First-principles data

lithium iron(III) oxide (Pna2_1, orthorhombic) / r²SCAN+U / nearest-neighbour Fe–O distance: 1.87 Å / nearest-neighbour Li–O distance: 1.97 Å
Zr2PtGa3 (Fmmm) / r2SCAN meta-GGA / average Bader volume of Zr: 14.7 Å3 / average Bader volume of Pt: 23.7 Å3 / average Bader volume of Ga: 17.2 Å3
Zr4AuC3 (P6_3/mmc, hexagonal) / r2SCAN meta-GGA / mean net atomic charge of Zr from Bader analysis: 1.88 e / mean net atomic charge of Au from Bader analysis: -1.30 e / mean net atomic charge of C from Bader analysis: -2.08 e
Cs2KCa2Cl7 (I4/mmm, tetragonal) / r²SCAN+rVV10 / average Bader volume of Cs: 39.4 Å3 / average Bader volume of K: 25.5 Å3 / average Bader volume of Ca: 12.4 Å3 / average Bader volume of Cl: 35.8 Å3
Sc5ZrAs6 (C2/m, monoclinic) / r2SCAN meta-GGA / Re εr at 633 nm wavelength: 11 / ε″(633 nm): 13
HoAuAl (Pnma) / r2SCAN meta-GGA (remark: metallic, and in good metals electrons carry most of the heat) / κel at 300 K from the Wiedemann–Franz relation: 18 W m-1 K-1 / B/G: 2.08 / speed of longitudinal sound waves: 4.05 km s⁻¹ / shear wave velocity: 2.19 km s⁻¹ / average sound speed v_avg: 2.45 km s⁻¹ / ΘD: 267 K / lower limit of lattice thermal conductivity: 0.63 W m-1 K-1
potassium hydrogen difluoride (R-3m, rhombohedral) / r2SCAN meta-GGA / in-plane (ab) hole effective mass: 17 m₀ / effective mass of holes in the c direction: 4.2 m₀
SrYSi3 (Cmcm) / r2SCAN meta-GGA / formation enthalpy: -0.51 eV/atom